Bi2O2Se [I4/mmm], (101) surface, 7.3 Å film
functional: LDA
γ_surf: 0.60 J m-2

CuPt-ordered InAs₀.₅Sb₀.₅ [R3m], (112̄0) face, 4.5 Å slab
functional: PBEsol
mean nearest-neighbour distance: 2.645 Å
distance between the top and bottom atomic planes of the slab: 3.092 Å
shortest interatomic distance: 2.593 Å

rock-salt silver iodide, (110) face, 12.7 Å slab
functional: PBE0@PBE
ionization potential (IP): 6.31 eV

RuCoSi₂ [P4/mmm]
functional: MACE-MPA-0 (machine-learned potential)
remark: without LO-TO splitting
maximum zone-center phonon frequency (no LO-TO splitting): 391 cm^-1